Relaxed structures from a DFT study of these cases:
- (1-ethyl-1,4-cyclohexadiene)(ethylbenzene)ruthenium adsorbed on a full inhibitor layer of (dimethylamino)trimethylsilane (bound by SiMe3(NMe2) → SiC5H14N* + ½ H2; 1.9 per nm²), less one molecule per cell, on bare Ru(0001)
- the reaction Ru(PhEt)(Et-chd) → Ru(PhEt)* + Et-chd* (Ru(PhEt)(Et-chd) = (1-ethyl-1,4-cyclohexadiene)(ethylbenzene)ruthenium) at a full inhibitor layer of (dimethylamino)trimethylsilane (bound by SiMe3(NMe2) → SiC5H14N* + ½ H2; 1.9 per nm²), less one molecule per cell, on bare Ru(0001)
- (1-ethyl-1,4-cyclohexadiene)(ethylbenzene)ruthenium adsorbed on a full inhibitor layer of (dimethylamino)trimethylsilane (bound by SiMe3(NMe2) → SiC5H14N* + ½ H2; 1.9 per nm²) on bare Ru(0001)
- the reaction Ru(PhEt)(Et-chd) → Ru(PhEt)* + Et-chd* (Ru(PhEt)(Et-chd) = (1-ethyl-1,4-cyclohexadiene)(ethylbenzene)ruthenium) at a full inhibitor layer of (dimethylamino)trimethylsilane (bound by SiMe3(NMe2) → SiC5H14N* + ½ H2; 1.9 per nm²) on bare Ru(0001)

They can include metastable forms and reference structures, such as a clean host or a free molecule. Learned potentials proposed many of the starting structures, and made any amorphous part.

A slab (C31H64N3Ru101Si3), relaxed in r2SCAN+rVV10 with the first 50 atoms held:
202
Lattice="13.485 0 0 -6.7425 11.6784 0 0 0 30" pbc="T T F"
Ru 0 1.557 6
Ru 2.697 1.557 6
Ru 5.394 1.557 6
Ru 8.091 1.557 6
Ru 10.788 1.557 6
Ru -1.349 3.893 6
Ru 1.348 3.893 6
Ru 4.045 3.893 6
Ru 6.742 3.893 6
Ru 9.439 3.893 6
Ru -2.697 6.229 6
Ru 0 6.229 6
Ru 2.697 6.229 6
Ru 5.394 6.229 6
Ru 8.091 6.229 6
Ru -4.046 8.564 6
Ru -1.349 8.564 6
Ru 1.348 8.564 6
Ru 4.045 8.564 6
Ru 6.742 8.564 6
Ru -5.394 10.9 6
Ru -2.697 10.9 6
Ru 0 10.9 6
Ru 2.697 10.9 6
Ru 5.394 10.9 6
Ru 1.348 0.779 8.126
Ru 4.045 0.779 8.126
Ru 6.742 0.779 8.126
Ru 9.439 0.779 8.126
Ru 12.136 0.779 8.126
Ru 0 3.114 8.126
Ru 2.697 3.114 8.126
Ru 5.394 3.114 8.126
Ru 8.091 3.114 8.126
Ru 10.788 3.114 8.126
Ru -1.349 5.45 8.126
Ru 1.348 5.45 8.126
Ru 4.045 5.45 8.126
Ru 6.742 5.45 8.126
Ru 9.439 5.45 8.126
Ru -2.697 7.786 8.126
Ru 0 7.786 8.126
Ru 2.697 7.786 8.126
Ru 5.394 7.786 8.126
Ru 8.091 7.786 8.126
Ru -4.046 10.121 8.126
Ru -1.349 10.121 8.126
Ru 1.348 10.121 8.126
Ru 4.045 10.121 8.126
Ru 6.742 10.121 8.126
Ru 2.694 1.565 10.241
Ru 5.398 1.57 10.246
Ru 8.095 1.559 10.25
Ru 9.438 3.887 10.249
Ru -2.687 6.221 10.244
Ru -0.001 6.228 10.249
Ru -1.338 8.562 10.239
Ru 4.044 8.566 10.249
Ru 6.734 8.558 10.241
Ru 5.384 10.894 10.245
Ru 0.008 1.567 10.25
Ru 10.782 1.559 10.252
Ru -1.339 3.889 10.252
Ru 1.348 3.885 10.261
Ru 4.046 3.892 10.252
Ru 6.742 3.904 10.258
Ru 2.697 6.226 10.257
Ru 5.402 6.231 10.261
Ru 8.079 6.23 10.251
Ru -4.058 8.571 10.252
Ru 1.342 8.569 10.26
Ru -5.383 10.908 10.252
Ru -2.696 10.885 10.253
Ru 0.006 10.887 10.252
Ru 2.688 10.895 10.254
Ru 12.129 0.744 12.294
Ru 1.304 0.754 12.337
Ru 4.038 0.771 12.297
Ru 6.723 0.8 12.3
Ru 9.445 0.806 12.293
Ru 2.72 3.121 12.297
Ru 5.364 3.133 12.29
Ru 8.109 3.093 12.294
Ru 10.758 3.108 12.29
Ru 4.027 5.441 12.297
Ru -1.314 5.468 12.285
Ru 1.358 5.471 12.295
Ru 9.47 5.454 12.295
Ru -2.698 7.797 12.3
Ru -0.005 7.76 12.294
Ru 2.714 7.766 12.293
Ru 5.373 7.805 12.294
Ru 8.138 7.76 12.338
Ru -4.045 10.123 12.3
Ru 4.049 10.088 12.286
Ru 6.756 10.111 12.301
Ru -1.345 10.17 12.341
Ru 0.001 3.146 12.405
Ru 6.711 5.447 12.411
Ru 1.381 10.094 12.409
C 0.038 0.235 14.042
C 9.245 6.925 14.024
C -1.145 11.516 14.047
H 9.6 5.819 14.148
H 12.386 0.456 14.161
H 6.366 0.707 14.165
H -3.376 7.486 14.447
H 4.681 0.289 14.482
H 6.858 10.896 14.482
N -0.044 3.103 14.709
N 1.36 10.094 14.739
H 11.396 2.506 14.813
H -1.808 4.255 14.782
N 6.742 5.523 14.753
H 3.282 10.955 14.838
H 8.703 0.453 14.885
H 3.054 2.092 14.889
H 6.422 3.444 14.875
H 8.127 3.915 14.907
H 5.023 6.761 14.918
H -1.118 8.009 14.928
H 1.249 7.978 14.94
H 2.886 8.649 14.914
H 1.79 4.142 14.983
H 4.702 5.023 14.955
H 0.345 5.162 14.972
H 6.274 8.718 15.006
C -1.434 3.304 15.179
C 2.278 11.144 15.235
Si 0.626 1.506 15.269
C 0.749 4.199 15.305
C 7.128 4.188 15.262
C 5.395 5.805 15.292
Si 7.897 6.822 15.302
C 1.864 8.813 15.28
Si -0.351 10.381 15.291
C 2.449 1.59 15.65
H 2.806 0.555 15.716
C -1.213 8.777 15.7
C 7.001 8.394 15.755
H -2.281 9.001 15.808
H 7.755 9.185 15.842
H -1.479 3.339 16.276
H 2.325 11.142 16.333
H 0.699 4.157 16.401
H 7.11 4.16 16.36
H 5.408 5.819 16.393
H 1.89 8.84 16.379
H 3.047 6.335 16.511
H 2.607 2.069 16.62
H 6.505 8.293 16.726
H -0.858 8.377 16.655
H 6.876 0.628 16.841
H 9.321 5.363 16.78
H 12.245 0.998 16.879
C -0.16 1.142 16.938
C 8.691 6.246 16.91
C -0.274 11.297 16.936
H 4.032 4.132 17.205
H 0.272 0.219 17.335
C 2.624 5.792 17.349
H 9.332 7.055 17.276
H -1.295 11.39 17.322
H 4.087 8.482 17.541
H 1.015 7.215 17.628
H 0.041 1.935 17.666
C 3.183 4.542 17.738
H 7.961 6.033 17.696
H 0.31 10.763 17.692
H 4.557 10.903 17.904
C 1.456 6.295 17.987
C 3.868 8.935 18.515
H 2.811 9.226 18.497
H 5.668 6.838 18.58
H 5.79 9.925 18.704
C 4.729 10.183 18.705
C 2.649 3.871 18.845
H -0.565 8.115 18.912
C 0.913 5.638 19.106
H 3.088 2.942 19.189
H -1.196 5.738 19.342
Ru 3.133 5.997 19.471
C 5.08 6.914 19.491
C 1.566 4.452 19.563
C 4.089 7.924 19.602
H 4.506 10.676 19.654
C -0.303 6.152 19.828
C -0.415 7.67 19.897
H 0.494 8.098 20.325
H 1.197 3.965 20.458
H 6.166 5.374 20.534
H -1.264 7.963 20.516
H -0.293 5.74 20.841
C 5.558 6.251 20.765
C 3.627 8.237 21.015
H 2.755 8.896 20.983
C 4.213 5.83 21.323
C 3.229 6.843 21.447
H 6.151 6.901 21.432
H 4.384 8.724 21.654
H 4.116 4.896 21.867
H 2.367 6.696 22.091
